crystal & space group & theory & result \\
\hline
RhSc₂Si₂ & C2/m & r2SCAN & modulus of rigidity (G) 77.3 GPa; E-modulus 193 GPa; Poisson's ratio ν 0.25; density 4.86 g cm⁻³; bulk modulus −V(∂P/∂V) 129 GPa; universal elastic anisotropy index 0.09 \\
Ni₃Co₃Cr₂ & Pmmm & r2SCAN & shortest Co–Co bond length 2.49 Å; NN Co–Ni separation 2.49 Å; NN Cr–Ni separation 2.49 Å \\